Zr2Fe3Co (space group R-3m) / DFT-r2SCAN / reflection dip wavelength λ_dip: 450 nm / reflectance at the dip: 51 %